First-principles data

- CuAgZnBr4 (P1), P1 order with 50% unlike pairs: OFR2 (remark: doubtful: it includes the strain energy of another functional's geometry) relative energy vs. P222 ordering 13.69 meV atom⁻¹